* ordered Sc4ZrZn0.5Hg0.5 (space group I4/mmm, tetragonal), [110] axis strained uniaxially by -2%: DFT (r2SCAN) unit cell dimension a 4.535 Å, c 26.68 Å, crystal density 4.892 g/cc, average nearest-neighbor distance 3.074 Å, d_min(Zn–first shell) 2.966 Å, d_max from Zn to its first coordination shell 3.231 Å